Calculated properties

Crystal  Symmetry  System  Method  Remark  Result
lithium fluoride  Fm-3m  in shear on (110) along [1-10], other stresses relaxed  DFT (PBEsol)  -  τ<sub>true</sub>(γ = 1.4%) 0.58 GPa; τ<sub>true</sub>(γ = 3.5%) 1.43 GPa; τ<sub>true</sub>(γ = 7%) 2.75 GPa; τ<sub>true</sub>(γ = 10.5%) 3.88 GPa
initially clean InP(110) after adsorption of 2.7 Cl atoms per nm²  -  removal of one surface atom as InCl(g), 1.47 nm² cell  r²SCAN+rVV10  not checked against measurements; a rebuilt layer, which a real surface needn't reach; an upper bound  energy required for removal at the least strongly held site found, any ligands being taken from the surface 2.67 eV
CH<sub>3</sub>CH(CH<sub>3</sub>)OH* → CH<sub>3</sub>CH(CH<sub>2</sub>)OH* + H* on Ir(111) with 1.9 hfac ligands per nm² preadsorbed  -  1.61 nm² cell, hfac: hexafluoroacetylacetonate  r²SCAN+rVV10//rev-vdW-DF2  the same calculation in rev-vdW-DF2 missed its lab check on clean surfaces' barriers  activation energy from the adsorbed reactant 0.59 eV
zincite (zinc oxide)  -  substitutional N impurity at the O site neighboring the H interstitial, net spin 1 μB at charge +1 and 0 μB at charge 0, in a metastable form at charge 0  r2SCAN meta-GGA  one charge would lose its carrier to a band; such energies were too low in their lab check  vertical emission energy for radiative electron capture at charge state +1 1.01 eV; E<sub>opt</sub> (vertical), hole photoionization to the valence band from charge +1 0.24 eV